{"formula": "baddeleyite-type HfO2", "case": "lithium at an interstitial site, charge +1, atom: Hf with 7 O at 2.10 to 2.22 Å and 1 Li at 2.60 Å, 2.6 Å from the defect", "xc": "DFT (r2SCAN)", "ground-state Bader charge of Hf [e]": 2.63, "change in Hf Bader charge relative to the perfect crystal [e]": -0.02}